First-principles data

- LiZnP (space group F-43m, No. 216), (210) surface plane: r2SCAN E_surf 0.54 J/m^2
- TmMn4Si2 (space group P42/mnm, No. 136), (221) surface plane: r2SCAN E_surf 1.65 J/m^2
- EuZnSi (space group P63/mmc, No. 194), (11-24) surface plane: r2SCAN E_surf 1.09 J/m^2
- Mg3Rh5B2 (space group P4/mbm, No. 127), (310) surface plane: r2SCAN E_surf 1.86 J/m^2